Computed values

formula; system; method; remark; mean Al-N bond length between added atoms and the substrate [Å]; mean Al-Ti bond length between added atoms and the substrate [Å]; mean Pt-Ti bond length between added atoms and the substrate [Å]
fluorite PtAl2(110) under a thin melt-quenched TiN layer; 45×10¹⁴ atoms/cm² in the layer, 2-sample average, 148 Å² lateral cell; r2SCAN meta-GGA; a learned potential made the layer; 2.02; 2.96; 2.96